DFT results

Task: estimate the OFR2 result for Al₂InNAs₂ (P3m1).
Answer: theoretical band gap Eg 0.00 eV

Task: estimate the PBEsol+DMFT result for CsCrSO6 (P312).
Answer: theoretical band gap Eg 0.00 eV

When Xe (solid) is measured, the band gap is 9.28 eV (Wannier exciton series limit, exciton absorption spectra).
Q: What does rVV10 give for Xe (P6₃/mmc)?
A: The theoretical band gap Eg is 5.73 eV.

Task: estimate the hybrid DFT (HSE06) result for Zn₂NiO₄ (Imma) (remark: doubtful).
Answer: theoretical band gap Eg 0.77 eV

Task: estimate the hybrid DFT (HSE06) result for ReMoTiSe₆ (P3m1).
Answer: theoretical band gap Eg 0.00 eV

Measurements on TiO2 (TiO2 (B), C2/m) find a band gap of 3.0 eV (n-type).
Task: estimate the DFT (r2SCAN) result for TiO₂(B) (C2/m) ([001]–[010] shear strain: +6.75%).
Answer: theoretical band gap Eg 3.15 eV

Q: What does HSE06+D3(BJ) give for Ga4TeS3 (Pm) (P1 order with 39% unlike pairs)?
A: The theoretical band gap Eg is 1.81 eV.

Q: What does DFT (r2SCAN) give for CaSe₂O₅ (C2/c)?
A: The theoretical band gap Eg is 3.75 eV.

Task: estimate the DFT-PBEsol result for Cu2HgSiS4 (I-42m) (at 4 GPa).
Answer: theoretical band gap Eg 0.62 eV

Task: estimate the hybrid DFT (HSE06) result for B₃N₂As (R32) ((0001) in-plane biaxial strain of -1.5%).
Answer: theoretical band gap Eg 1.76 eV

Q: What does hybrid DFT (HSE06) give for Ti3NbMn4 (Pmmm)?
A: The theoretical band gap Eg is 0.00 eV.

Task: estimate the PBEsol+D3(BJ) result for Cd₂BaCs₂S₄ (C2/m).
Answer: theoretical band gap Eg 1.67 eV

Task: estimate the PBEsol0 result for C₁₆H₈F₂N₂S₂ (P2₁/c).
Answer: theoretical band gap Eg 1.47 eV

Q: What does GW (G0W0 from HSE06) give for CSe₂ (Pa3̄)?
A: The theoretical band gap Eg is 4.60 eV.

Task: estimate the r2SCAN+rVV10+SOC result for Si₅H₁₀N₂Te₂ (C2/c) (6 GPa).
Answer: theoretical band gap Eg 2.18 eV

Q: What does vdW-DF give for CoRu₄Zr₅ (P4/mmm)?
A: The theoretical band gap Eg is 0.00 eV.

Task: estimate the PBEsol+DMFT result for Hf5FeAg4 (P4/mmm).
Answer: theoretical band gap Eg 0.00 eV

Task: estimate the mTASK result for Al₂Ga₂AsSb₃ (Pmm2) (Pmm2-type ordering).
Answer: theoretical band gap Eg 0.95 eV

Measurements on unstrained Ta2N (phase not stated) find a band gap of 0 eV (metallic, no gap).
Task: estimate the HSE12 result for β-Ta₂N (uniaxially strained by +2.4% along [11̄00]).
Answer: theoretical band gap Eg 0.00 eV

Task: estimate the WC result for K₂Ge₂Br₄ICl (Pm).
Answer: theoretical band gap Eg 2.41 eV

Task: estimate the DFT-PBEsol result for CuBaPS₄ (I4̄) ((001) in-plane biaxial strain of +4.5%).
Answer: theoretical band gap Eg 1.88 eV

Q: What does GAM give for SnAsTe₃ (P2₁/m)?
A: The theoretical band gap Eg is 0.00 eV.

Task: estimate the DFT-PBEsol result for Pd₃CoGe₂ (P3m1).
Answer: theoretical band gap Eg 0.00 eV

Task: estimate the r2SCAN+D4 result for C16H15 (P-1) (at 0.5 GPa) (remark: doubtful: the cell isn't fully relaxed).
Answer: theoretical band gap Eg 1.20 eV

Task: estimate the evGW@r2SCAN result for MnLiNaS₂ (Cm).
Answer: theoretical band gap Eg 5.08 eV

Q: What does HSE06+D3 give for C₇H₇BrN₂S (P1̄) (2 GPa)?
A: The theoretical band gap Eg is 4.26 eV.

Q: What does GW (G0W0 from PBEsol) give for Sc5GaN6 (C2/m) (+3% biaxial strain in the (001) plane)?
A: The theoretical band gap Eg is 1.41 eV.

Q: What does DFT (r2SCAN) give for rhodochrosite (MnCO3) (R-3c) (-1% uniaxial strain along [0001])?
A: The theoretical band gap Eg is 3.37 eV.

Task: estimate the GW (G0W0 from r2SCAN) result for ordered GeSe₀.₅Te₀.₅ (Pmn2₁).
Answer: theoretical band gap Eg 0.80 eV

Q: What does r2SCAN+rVV10 give for C₁₀H₁₂N₂O₈S₂ (P1̄) (2 GPa) (remark: doubtful: the cell isn't fully relaxed)?
A: The theoretical band gap Eg is 3.89 eV.

Task: estimate the hybrid DFT (HSE06) result for Ca2ScFe3O8 (Cm) (on the lattice of Ca2ScIn3O8).
Answer: theoretical band gap Eg 2.41 eV

Task: estimate the mBEEF result for Sc8Si (I4/mmm).
Answer: theoretical band gap Eg 0.00 eV